{"formula": "Ag2O6TeZr", "sg": "R-3", "xc": "r²SCAN", "mean Ag Bader volume [Å^3]": 16.6, "mean Zr Bader volume [Å^3]": 10.0, "mean Te Bader volume [Å^3]": 8.2, "mean O Bader volume [Å^3]": 11.9}
{"formula": "AsCa2NNi", "sg": "P4/mmm", "xc": "r²SCAN", "mean Ca Bader volume [Å^3]": 13.3, "mean Ni Bader volume [Å^3]": 16.5, "mean As Bader volume [Å^3]": 34.0, "mean N Bader volume [Å^3]": 13.9}
{"formula": "MnScN2", "sg": "C2/m", "xc": "r²SCAN", "mean Mn Bader volume [Å^3]": 8.4, "mean Sc Bader volume [Å^3]": 8.3, "mean N Bader volume [Å^3]": 12.3}
{"formula": "CaGe2N2Sr2", "sg": "P2_1/m", "xc": "r²SCAN", "mean Sr Bader volume [Å^3]": 19.6, "mean Ca Bader volume [Å^3]": 14.0, "mean Ge Bader volume [Å^3]": 29.3, "mean N Bader volume [Å^3]": 18.8}